Computed values

ordered Cs₀.₅K₁.₅S (No. 72) / SCAN / theoretical band gap 2.5 eV
YLaO₃ (No. 187), (0001) in-plane biaxial strain of +1.6% / HSE / theoretical band gap 3.2 eV
Zr₃TiSSe₇ (No. 156), (0001) in-plane biaxial strain of +2.4% / HSEsol / theoretical band gap 0.8 eV
CClF₃ (No. 36), pressurized to 1.5 GPa / DD-r2SCANH / theoretical band gap 12.1 eV